{"formula": "amorphous InGaZnO4", "case": "O atom (bonded to 2 Ga and 1 Zn; 3.03 Å from the defect) at an O vacancy holding one H (charge -1; as H on metal; the missing O was bonded to 1 Ga and 2 Zn; nearest metals Ga at 1.8 Å, Zn at 2.1 Å, In at 2.5 Å, Zn at 3.0 Å and Zn at 3.4 Å)", "xc": "LAK on r2SCAN geometries", "remark": "such values missed their lab check; a learned potential made the glass; metals trap two of the electrons, and in HSE06 such forms are almost never as stable as charge +1; includes a lasting rearrangement of the glass", "quadrupole coupling C_Q of ¹⁷O [MHz]": 4.97}
{"formula": "gas-phase dissociative ionization e⁻ + GeCl2(NMe2) → GeCl(NMe2) + Cl⁺ + 2 e⁻", "xc": "r2SCAN-D4//ωB97X-D3(BJ)", "remark": "not checked against measurements", "thermochemical threshold energy at 0 K [eV]": 15.23}
{"formula": "RuO4 on Si(111) terminated by one H atom per surface Si atom", "case": "coverage 0.87 per nm², reacted: split into Ru (on Si), 2 × OH (with H from the surface, on Si) and 2 × O (on Si), 4 Ru-O bonds opened", "xc": "rev-vdW-DF2//r2SCAN+rVV10", "remark": "not checked against measurements; other products may be lower", "reactive adsorption energy from the gas (negative if exothermic) [eV]": -4.20}
{"formula": "free-standing slab model of the (101) surface of polar orthorhombic Pmn2_1 HfO2 containing 6 cation layers", "case": "indexed on a 3.4 × 5.1 × 3.8 Å cell, 1×2 cell, with 1 × (O²⁻ added on the positive face and O²⁻ taken off on the negative face) per 52 Å² cell", "xc": "one-shot HSE06 on r2SCAN+rVV10 orbitals and geometries", "remark": "not checked against measurements; includes the effect of the field from its faces' net charge; it may have no barrier to the lower form; only metastable", "excess energy per surface area (mean of both faces, relative to the crystal) [J/m²]": 1.743, "energy relative to the bulk monoclinic (P21/c) phase [meV per cation]": 610.2}
{"formula": "polar Pca2₁ HfO2 containing Mg on 3.12% of cation sites together with compensating O-site vacancies on 1.56% of O sites", "case": "clamped to the polar phase's (001) plane at -3% biaxial strain, in its own lowest orientation, one quasi-random Hf31MgO63 cell", "xc": "r2SCAN+rVV10", "effective coordination number of Mg": 5.6, "mean bond length of Mg [Å]": 2.098, "effective coordination number of Hf": 6.7, "mean bond length of Hf [Å]": 2.118, "effective coordination number of O": 3.4, "mean bond length of O [Å]": 2.117}
{"formula": "reaction Mo((CH3)3CN)2(N(CH3)2)2* → Mo((CH3)3CN)(N(CH3)2)2* + (CH3)3CN* on Mo(110) precovered with 3.4 C2H5 per nm²", "case": "1.75 nm² cell", "xc": "r2SCAN+rVV10//rev-vdW-DF2", "remark": "the same calculation in rev-vdW-DF2 missed its lab check on clean surfaces' barriers; the layer rearranges into a higher form than its reference, and a lower one may exist", "activation barrier from the adsorbed reactant [eV]": 0.67}
{"formula": "samarium-doped Hf0.5Zr0.5O2, monoclinic P21/c polymorph, 18.8% cation-site substitution, 4.69% of O sites vacant as compensation", "case": "stress-free, one quasi-random Hf13Zr13Sm6O61 cell", "xc": "r2SCAN+rVV10", "mean Bader charge of Sm [e]": 2.19, "mean Bader charge of Hf [e]": 2.72, "mean Bader charge of Zr [e]": 2.66, "mean Bader charge of O [e]": -1.36}
{"formula": "CuZrSiP", "sg": "P4/nmm", "case": "r2SCAN structure", "xc": "r2SCAN+SOC + Boltzmann transport with a constant mean free path", "remark": "the same calculation in r2SCAN missed its lab check; a component's sign depends on the scattering that is assumed; so anisotropic that a polycrystal's value can lie far from the mean", "ordinary weak-field Hall coefficient at 295 K (negative if electron-like) (field along a) [×10⁻¹⁰ m³/C]": -12.2, "ordinary weak-field Hall coefficient at 295 K (negative if electron-like) (field along c) [×10⁻¹⁰ m³/C]": -0.780, "ordinary weak-field Hall coefficient at 295 K (negative if electron-like) (averaged over directions) [×10⁻¹⁰ m³/C]": -8.38}
{"formula": "titanium nickel germanide TiNiGe", "sg": "Pnma", "case": "r2SCAN structure, axes b < a < c", "xc": "r2SCAN+SOC", "ballistic conductance per area (across the (111) plane) [×10¹⁵ S/m²]": 0.0697}
{"formula": "non-crystalline In–Ga–Zn oxide with [In]:[Ga]:[Zn] = 1:2:1", "case": "In atom (bonded to 6 O; 3.25 Å from the defect) at interstitial H (charge -1; as a hydroxyl; nearest metals Ga at 2.4 Å, In at 2.5 Å, Ga at 3.0 Å, In at 3.3 Å and Ga at 3.3 Å)", "xc": "HSE06 on r2SCAN geometries", "remark": "such values missed their lab check, which had only other elements; a learned potential made the glass; metals trap two of the electrons, and in HSE06 such forms are almost never as stable as charge +1; includes a lasting rearrangement of the glass", "quadrupole coupling C_Q of ¹¹⁵In [MHz]": -86}
{"formula": "amorphous In-Ga-Zn oxide (In:Ga:Zn = 3:1:1)", "case": "O atom (bonded to 4 In; 2.93 Å from the defect) at an O vacancy holding one H (charge -1; as H on metal; the missing O was bonded to 3 In and 1 Ga; nearest metals Ga at 1.7 Å, In at 2.4 Å, In at 2.6 Å, In at 2.9 Å and In at 3.4 Å)", "xc": "HSE06 on r2SCAN geometries", "remark": "such values missed their lab check; a learned potential made the glass; it may ionize in a larger cell; metals trap two of the electrons, and in HSE06 such forms are almost never as stable as charge +1; includes a lasting rearrangement of the glass", "quadrupole coupling C_Q of ¹⁷O [MHz]": 2.96}
{"formula": "amorphous Al2O3 surface with an OH density of 7.2 nm⁻²", "case": "Mo(C6H6)2 adsorbed on a full inhibitor layer of bis(dimethylamino)dimethylsilane (bound by SiMe2(NMe2)2 + H* → SiC4H12N* + C2H7N; 1.8 per nm²), less one molecule per cell,, 1.11 nm² cell", "xc": "transition-state theory on r2SCAN+rVV10", "remark": "not checked against measurements; a structure isn't fully relaxed; one patch of a glass that a learned potential made; the slab has a lower form; with estimated vibrations", "Arrhenius activation energy of molecular desorption (250 °C) [eV]": 0.93, "log10 of the prefactor of molecular desorption in s⁻¹ (250 °C)": 16.4, "log10 of the rate constant of molecular desorption in s⁻¹ (150 °C)": 5.3, "log10 of the rate constant of molecular desorption in s⁻¹ (250 °C)": 7.5, "log10 of the rate constant of molecular desorption in s⁻¹ (350 °C)": 8.9}
{"formula": "aluminum nitride AlN", "sg": "P6_3mc", "case": "I_2 stacking fault on (0001), under 3% tensile strain along the plane's normal, counting the work against that constant stress", "xc": "HSE06 on r2SCAN geometries", "step in an electron's potential energy across the fault (going towards the cation face) [eV]": -0.414}
{"formula": "sodium–strontium neutral-atom pair in isolation", "case": "lowest electronic state found, head-on collision, by centre-of-mass energy", "xc": "scalar-relativistic Hartree-Fock", "remark": "not checked against measurements", "distance of closest approach (at 1000 eV) [Å]": 0.4784, "distance of closest approach (at 3000 eV) [Å]": 0.3115}
{"formula": "graphite(0001)", "case": "one impact of a neutral 30 eV Ar atom, incident along the normal, aimed at a point 0.1 Å from the middle of the widest gap between the top atoms, on a line that passes 1.32 Å from C at the top and 1.36 Å from C at the top, slab at 0 K, at the moment of the greatest force on the projectile", "xc": "RPBE on r2SCAN geometries", "remark": "not checked against measurements; one trajectory, not a mean", "potential energy (relative to the slab at rest and the projectile far away) [eV]": 16.77}
{"formula": "Hf2Si2O5N2 with an amorphous structure", "case": "reaction Hf-O + H2O → Hf-OH + H-O of one molecule with one Hf-O bond, at one 2.21 Å bond picked for a low transition state, with the attacked Hf bonded to 6 O, and the leaving O to 3 Hf at angles of 99° and 137° to the bond", "xc": "rev-vdW-DF2 on r2SCAN+rVV10 geometries", "remark": "not checked against measurements; a learned potential made the glass; other bonds change too; the search is unsure in glasses with a metal", "energy of the molecule beside the bond before it reacts (relative to the free gas and the empty glass) [eV]": -1.63}